r2SCAN+rVV10 predicts that the band of the antisymmetric deformation of CH3 bonded to C (mixed with the scissor of CH2 bonded to C and N; antisymmetric deformation of CH3 bonded to N; 7 modes per cell) at the reacting site before the step O-H* + O-Hf(NEtMe)3* → (O)2Hf(NEtMe)2* + HNEtMe (earlier: Hf(NEtMe)4 binds at O-H and loses NEtMe as HNEtMe) on amorphous SiO2 with 4.1 OH per nm² (1.5 nm² cell) (remark: such values missed their lab check in r2SCAN+rVV10; one small patch, and a learned potential made the glass) has a lowest harmonic normal-mode frequency within the band of 1469 1/cm, a harmonic frequency ω of the band's highest-frequency mode of 1495 1/cm, a harmonic wavenumber for polarization perpendicular to the surface of 1484 1/cm and a harmonic IR band position for light polarized parallel to the surface of 1478 1/cm. r2SCAN+rVV10 predicts that the band of the bend of SiH bonded to three Si (2 modes per cell) at the reacting site after the step Si2H6(g) → Si2H5* + H* (at the two atoms of one dimer (bare Si and bare Si)) on clean Si(001)-(2×1) surface (cell area 2.4 nm²) (remark: the product may have lower forms) has a lowest harmonic normal-mode frequency within the band of 614 1/cm and a harmonic frequency ω of the band's highest-frequency mode of 621 1/cm.